Computed values

Within DFT (r2SCAN), a Ga atom (bonded to 4 O; 3.10 Å from the defect) at interstitial H (charge -1; as H on metal; nearest metals In at 1.9 Å, Zn at 1.9 Å, In at 2.3 Å, Ga at 3.1 Å and In at 3.3 Å) in amorphous InGaZnO4 with a low mass density of 4.75 g cm⁻³ (remark: not checked against measurements; a learned potential made the glass; usually not the lowest form at this charge; includes a lasting rearrangement of the glass; without the cell's charged background, about 0.2 eV higher per unit of positive charge; with the core hole its sign may differ) is found to have an initial-state ΔBE(Ga 1s) vs. the Ga mean in the defect-free film of -0.76 eV and an initial-state contribution to the Ga 1s binding energy shift, referenced to the same atom with no defect present of -0.06 eV.
Within DFT (r2SCAN), a Ga atom (bonded to 5 O; 2.55 Å from the defect) at interstitial H (charge -1; as a hydroxyl; nearest metals Zn at 2.4 Å, Zn at 2.5 Å, Ga at 2.5 Å, Zn at 2.8 Å and In at 3.1 Å) in amorphous multicomponent oxide with In, Ga and Zn cations in a mole ratio of 1:3:2 (remark: not checked against measurements; a learned potential made the glass; metals trap two of the electrons, and in HSE06 such forms are almost never as stable as charge +1; includes a lasting rearrangement of the glass; without the cell's charged background, about 0.2 eV higher per unit of positive charge; with the core hole its sign may differ) is found to have an initial-state ΔBE(Ga 1s) vs. the Ga mean in the defect-free film of -0.13 eV and an initial-state contribution to the Ga 1s binding energy shift, referenced to the same atom with no defect present of -0.23 eV.
Within DFT (r2SCAN), a Ga atom (bonded to 5 O; 2.57 Å from the defect) at interstitial H (charge +1; as a hydroxyl; nearest metals Zn at 2.4 Å, Ga at 2.6 Å, Ga at 2.6 Å, Zn at 2.8 Å and Zn at 2.8 Å) in gallium zinc oxide (amorphous, 5 Ga per 1 Zn) (remark: not checked against measurements; a learned potential made the glass; without the cell's charged background, about 0.2 eV higher per unit of positive charge; with the core hole its sign may differ) is found to have an initial-state ΔBE(Ga 1s) vs. the Ga mean in the defect-free film of 0.08 eV and an initial-state contribution to the Ga 1s binding energy shift, referenced to the same atom with no defect present of 0.32 eV.
A Ga atom (bonded to 4 O; 2.60 Å from the defect) at an O vacancy (charge +2; the missing O was bonded to 2 Ga and 1 Zn; nearest metals Zn at 2.2 Å, Ga at 2.3 Å, Ga at 2.6 Å, Zn at 3.3 Å and Zn at 3.5 Å) in amorphous In-Ga-Zn oxide (In:Ga:Zn = 1:2:1) was studied in DFT (r2SCAN) (remark: not checked against measurements; a learned potential made the glass; without the cell's charged background, about 0.2 eV higher per unit of positive charge; with the core hole its sign may differ), where its initial-state ΔBE(Ga 1s) vs. the Ga mean in the defect-free film equals -0.29 eV and its initial-state contribution to the Ga 1s binding energy shift, referenced to the same atom with no defect present equals 0.11 eV.
Within DFT (r2SCAN), a Ga atom (bonded to 5 O; 2.89 Å from the defect) at interstitial H (charge -1; as a hydroxyl; nearest metals Ga at 2.4 Å, Ga at 2.6 Å, Ga at 2.7 Å, Ga at 2.8 Å and Ga at 2.9 Å) in amorphous form of Ga2O3 (remark: not checked against measurements; a learned potential made the glass; metals trap two of the electrons, and in HSE06 such forms are almost never as stable as charge +1; includes a lasting rearrangement of the glass; without the cell's charged background, about 0.2 eV higher per unit of positive charge; with the core hole its sign may differ) is found to have an initial-state ΔBE(Ga 1s) vs. the Ga mean in the defect-free film of 0.00 eV and an initial-state contribution to the Ga 1s binding energy shift, referenced to the same atom with no defect present of 0.21 eV.
A Ga atom (bonded to 4 O; 3.80 Å from the defect) at an O vacancy holding two H (charge +2; as one H on metal and a hydroxyl; the missing O was bonded to 3 In and 1 Zn; nearest metals Zn at 1.8 Å, In at 2.1 Å, In at 2.4 Å, In at 2.4 Å and Ga at 3.8 Å) in amorphous multicomponent oxide with In, Ga and Zn cations in a mole ratio of 2:1:1 was studied in DFT (r2SCAN) (remark: not checked against measurements; a learned potential made the glass; without the cell's charged background, about 0.2 eV higher per unit of positive charge; with the core hole its sign may differ), where its initial-state ΔBE(Ga 1s) vs. the Ga mean in the defect-free film equals 0.29 eV and its initial-state contribution to the Ga 1s binding energy shift, referenced to the same atom with no defect present equals 0.24 eV.
A Ga atom (with a share of the trapped electrons; neighbours O at 1.84, 1.94 and 2.07 Å; nearest metal Ga at 2.45 Å; 1.44 Å from the defect) at an O vacancy (charge 0; the missing O was bonded to 1 In and 2 Ga; nearest metals Ga at 1.4 Å, Ga at 1.6 Å, In at 2.6 Å, In at 3.8 Å and In at 3.9 Å) in indium gallium oxide (amorphous, 1 In per 1 Ga) was studied in DFT (r2SCAN) (remark: not checked against measurements; a learned potential made the glass; with the core hole its sign may differ), where its initial-state ΔBE(Ga 1s) vs. the Ga mean in the defect-free film equals 0.30 eV and its initial-state contribution to the Ga 1s binding energy shift, referenced to the same atom with no defect present equals 0.20 eV.
Within DFT (r2SCAN), a Ga atom (bonded to 4 O; 3.76 Å from the defect) at an O vacancy (charge 0; the missing O was bonded to 2 In and 2 Zn; nearest metals Zn at 1.7 Å, In at 1.7 Å, In at 2.3 Å, Zn at 3.0 Å and Ga at 3.5 Å) in amorphous In-Ga-Zn oxide (In:Ga:Zn = 1:1:2) (remark: not checked against measurements; a learned potential made the glass; the structure isn't a minimum in HSE06; with the core hole its sign may differ) is found to have an initial-state ΔBE(Ga 1s) vs. the Ga mean in the defect-free film of -0.47 eV and an initial-state contribution to the Ga 1s binding energy shift, referenced to the same atom with no defect present of -0.02 eV.